Simulation summary

Formula  System  Method  Remark  Result
atomic N adsorbed on Ge(100)-(2×1), with one SH and one H on each dimer, and every SH on the same side of the row  coverage 0.78 per nm²  HSE06-D3//r2SCAN+rVV10  not checked against measurements; at best metastable, as a reacted form is lower in r2SCAN+rVV10; a bond of the surface opens  adsorption energy, negative when adsorption is favourable -3.25 eV; adsorption energy using one-half the total energy of free N2 as the zero 1.66 eV
(CH3)3CNH2(ads) on PF3-precovered Ru(0001) with a PF3 areal density of 2.9 × 10^14 cm⁻²  surface cell area 1.02 nm²  r2SCAN+rVV10//rev-vdW-DF2  the same calculation in rev-vdW-DF2 missed its lab check on clean surfaces  surface binding energy of the adsorbate, E_b (negative if bound) -1.85 eV; weakening of adsorption relative to the clean surface (positive if weaker) -0.20 eV
(CH3)3CNH2 adsorbed on Mo(110) precovered with 2.3 acac per nm²  1.75 nm² cell, acac: acetylacetonate  optB88-vdW//rev-vdW-DF2  the same calculation in rev-vdW-DF2 missed its lab check on clean surfaces; the layer has a lower arrangement that the search missed  surface binding energy of the adsorbate, E_b (negative if bound) -1.00 eV
SiH2Cl2 adsorbate on tetragonal WSi2(112) (Si termination) precovered with N(CH3)2 at 4.0 nm⁻²  surface cell area 1.24 nm²  r2SCAN+rVV10//rev-vdW-DF2  the same calculation in rev-vdW-DF2 missed its lab check on clean surfaces  surface binding energy of the adsorbate, E_b (negative if bound) -0.38 eV; weakening of adsorption relative to the clean surface (positive if weaker) 0.01 eV
H2O2(ads) on PF3-precovered Rh(111) with a PF3 areal density of 3.0 × 10^14 cm⁻²  surface cell area 1.01 nm²  rev-vdW-DF2  this method missed its lab check on clean surfaces  surface binding energy of the adsorbate, E_b (negative if bound) -0.68 eV
hexafluorobutadiene adsorbed on bare wurtzite ZnO(10-10)  molecular adsorption, coverage 0.75 nm⁻²  ωB97M-V//r2SCAN+rVV10  not checked against measurements; a bond of the surface opens  adsorption energy, negative when adsorption is favourable -2.37 eV
CF3 adsorbed on the clean m-HfO2(-111) surface  molecular adsorption, coverage 0.76 nm⁻²  ωB97M-V//r2SCAN+rVV10  not checked against measurements  adsorption energy, negative when adsorption is favourable -1.28 eV
H2 adsorbed on Ir(211) precovered with 2.2 acac per nm²  1.82 nm² cell, acac: acetylacetonate  rev-vdW-DF2  this method missed its lab check on clean surfaces; it may split as it lands  surface binding energy of the adsorbate, E_b (negative if bound) -0.10 eV
CH3C(CH3)NH on Al-terminated NiAl(100)  -  rev-vdW-DF2  this method missed its lab check  surface binding energy of the adsorbate, E_b (negative if bound) -2.49 eV; ΔE_f (vs. CH4(g), NH3(g), H2(g)) 0.63 eV
TMGa precursor adsorbed on a bare (110)-oriented GaP substrate  molecular adsorption, coverage 0.80 nm⁻²  RPBE-D3//r2SCAN+rVV10  the same calculation in r2SCAN+rVV10 missed its lab check; at best metastable, as a reacted form is lower in r2SCAN+rVV10  adsorption energy, negative when adsorption is favourable -0.82 eV
SiMe3Cl adsorbed on AlN(10-10), with one NH2 on each top Al and one H on each top N  coverage 1.08 per nm², intact  r2SCAN+rVV10  not checked against measurements  adsorption energy, negative when adsorption is favourable -0.43 eV
BCl3 adsorbed on β-Si3N4(0001) with 6.0 Cl and 6.0 NH per nm²  coverage 0.67 per nm², intact  r2SCAN+rVV10  not checked against measurements  adsorption energy, negative when adsorption is favourable -0.28 eV
OH adsorbed on GaN(10-10), with one OH on each top Ga and one H on each top N  coverage 1.01 per nm², intact  r2SCAN+rVV10 in VASP  not checked against measurements; at best metastable, as a reacted form is lower in r2SCAN+rVV10  adsorption energy, negative when adsorption is favourable -0.61 eV